Computed values

* Rb3LiV2F9 (C2/m): r2SCAN+U closest V–F contact distance 1.97 Å, closest Li–F contact distance 2.13 Å, closest Rb–F contact distance 2.86 Å